Calculated properties

compound	symmetry	case	functional	result
CuMgFeO$_3$	P2$_1$/m	-	r2SCAN+U	computed E$_g$ 1.14 eV
LaZn2	Imma	(011) surface	r²SCAN	vacuum work function 2.72 eV